First-principles data

Compound	System	Functional	Remark	Result
adsorbate-free Au(111) surface	ordered monolayer of the alkyne C10H18 (R-C≡CH → RCC* + ½ H2, R = octyl), 5.49 molecules/nm², 2 per cell	rev-vdW-DF2	this kind of calculation missed its lab check; such changes were mostly too negative; without the herringbone reconstruction	change in work function on coating -2.27 eV
bare Cu(111)	ordered monolayer of the thiol C12H26S (R-SH → RS* + ½ H2, R = dodecyl), 3.64 molecules per nm², 1 per cell	optB88-vdW on rev-vdW-DF2 geometries	this kind of calculation missed its lab check; without the metal adatoms that real thiolates bind; such changes were mostly too negative; noisy by about 0.05 eV	change in work function on coating -0.90 eV
clean Cu2O(111) surface	ordered monolayer of the thiol C6HF5S (R-SH → RS* + H*, R = pentafluorophenyl, H* on a surface anion), 2.15 molecules/nm², 2 per cell	r2SCAN+rVV10 on rev-vdW-DF2 geometries	this kind of calculation missed its lab check; such changes were mostly too negative; a non-stoichiometric surface may be more stable; includes a rearrangement of the surface	change in work function on coating (the step in the vacuum level, with no band bending) -0.07 eV
bare α-Al2O3(0001)	ordered monolayer of the carboxylic acid C19H38O2 (R-COOH → RCOO* + H*, R = octadecyl, H* on a surface anion), 5.11 molecules per nm², 1 per cell	rev-vdW-DF2	this kind of calculation missed its lab check; such changes were mostly too negative	change in work function on coating (the step in the vacuum level, with no band bending) -0.46 eV
bare W(110)	ordered monolayer of the amine C18H39N (R-NH2 → RNH2*, R = octadecyl), 4.72 molecules per nm², 1 per cell	optB88-vdW on rev-vdW-DF2 geometries	this kind of calculation missed its lab check; such changes were mostly too negative; noisy by about 0.05 eV	change in work function on coating -2.93 eV
adsorbate-free Co(0001) surface	ordered monolayer of the amine C4H11N (R-NH2 → RNH2*, R = butyl), 3.81 molecules/nm², 1 per cell	rev-vdW-DF2	this kind of calculation missed its lab check; such changes were mostly too negative	change in work function on coating -2.58 eV
pristine m-HfO2(001)	ordered monolayer of the amine C8H19N (R-NH2 → RNH2*, R = octyl), 3.79 molecules/nm², 1 per cell	optB88-vdW on rev-vdW-DF2 geometries	this kind of calculation missed its lab check; such changes were mostly too negative	change in work function on coating (the step in the vacuum level, with no band bending) -2.51 eV
clean TiN(100) surface	ordered monolayer of the phosphonic acid C11H25O3P (R-PO(OH)2 → RPO3H* + ½ H2, R = undecyl), 3.74 molecules/nm², 1 per cell	rev-vdW-DF2	this kind of calculation missed its lab check; such changes were mostly too negative	change in work function on coating 0.51 eV
adsorbate-free Ir(111) surface	ordered monolayer of the phosphonic acid C12H27O3P (R-PO(OH)2 → RPO3H* + ½ H2, R = dodecyl), 4.49 molecules/nm², 2 per cell	optB88-vdW on rev-vdW-DF2 geometries	this kind of calculation missed its lab check; such changes were mostly too negative; noisy by about 0.05 eV	change in work function on coating -2.61 eV
bare Mo(110)	ordered monolayer of the phosphonic acid C12H27O3P (R-PO(OH)2 → RPO3* + H2, R = dodecyl), 4.09 molecules per nm², 2 per cell	rev-vdW-DF2	this kind of calculation missed its lab check; such changes were mostly too negative	change in work function on coating -1.59 eV
bare Ag(111)	ordered monolayer of the phosphonic acid C12H27O3P (R-PO(OH)2 → RPO3H* + ½ H2, R = dodecyl), 3.97 molecules per nm², 2 per cell	r2SCAN+rVV10 on rev-vdW-DF2 geometries	this kind of calculation missed its lab check; such changes were mostly too negative	change in work function on coating -0.55 eV
adsorbate-free Ru(0001) surface	ordered monolayer of the alcohol C18H38O (R-OH → RO* + ½ H2, R = octadecyl), 3.97 molecules/nm², 1 per cell	r2SCAN+rVV10 on rev-vdW-DF2 geometries	this kind of calculation missed its lab check; such changes were mostly too negative	change in work function on coating -1.91 eV
(0001) plane of low quartz (α-SiO2) with a silanol number of 9.7 OH/nm² (all geminal)	ordered monolayer of the aminosilane C16H21NSi (O-H* + R-SiMe2(NMe2) → O-SiMe2R* + HNMe2, R = biphenyl-4-yl), 1.95 molecules/nm², 2 per cell	rev-vdW-DF2	this kind of calculation missed its lab check; such changes were mostly too negative	change in work function on coating (the step in the vacuum level, with no band bending) -0.79 eV
bare anatase TiO2(101)	ordered monolayer of the carboxylic acid C7H6O2 (R-COOH → RCOO* + H*, R = phenyl, H* on a surface anion), 5.17 molecules per nm², 2 per cell	rev-vdW-DF2	this kind of calculation missed its lab check; such changes were mostly too negative; protons moved, so the layer isn't quite the equation's product	change in work function on coating (the step in the vacuum level, with no band bending) -2.13 eV